Computed values

At the BEEF-vdW on rev-vdW-DF2 geometries level, an ordered monolayer of the amine C8H19N (R-NH2 → RNH2*, R = octyl) on clean monoclinic HfO2(001) (coverage 2.53 molecules nm⁻², 2 per surface cell) (remark: not checked against measurements; includes a rearrangement of the surface) shows a grafting energy per molecule from the vapour onto the ungrafted surface (favourable when negative) of -1.87 eV.
At the r²SCAN+rVV10 on rev-vdW-DF2 geometries level, an ordered monolayer of the phosphonic acid C6H7O3P (R-PO(OH)2 → RPO3* + H2, R = phenyl) on clean copper (111) surface (coverage 4.55 molecules nm⁻², 2 per surface cell) (remark: not checked against measurements) shows a grafting energy per molecule from the vapour onto the ungrafted surface (favourable when negative) of -1.42 eV and a Φ_bare of 4.96 eV.
According to r²SCAN+rVV10 on rev-vdW-DF2 geometries, an ordered monolayer of the carboxylic acid C3H6O2 (R-COOH → RCOO* + ½ H2, R = ethyl) on clean molybdenum (110) surface (coverage 4.09 molecules nm⁻², 2 per surface cell) (remark: not checked against measurements; a carboxylate has bent over, and binds through its carbon too) has a grafting energy per molecule from the vapour onto the ungrafted surface (favourable when negative) of -2.51 eV.
According to rev-vdW-DF2, an ordered monolayer of the amine C6H7N (R-NH2 → RNH2*, R = phenyl) on clean tungsten (110) surface (coverage 4.72 molecules nm⁻², 2 per surface cell) (remark: not checked against measurements) has a grafting energy per molecule from the vapour onto the ungrafted surface (favourable when negative) of -1.07 eV, an energy change per unit area on reaction of the gas with the uncoated surface (negative if energy is released) of -5.1 eV/nm² and a Φ_bare of 5.09 eV.
According to BEEF-vdW on rev-vdW-DF2 geometries, an ordered monolayer of the sulfonic acid C18H38O3S (R-SO3H → RSO3* + ½ H2, R = octadecyl) on clean ruthenium (0001) surface (coverage 3.97 molecules nm⁻², 1 per surface cell) (remark: not checked against measurements) has a grafting energy per molecule from the vapour onto the ungrafted surface (favourable when negative) of -2.52 eV and a Φ_bare of 5.23 eV.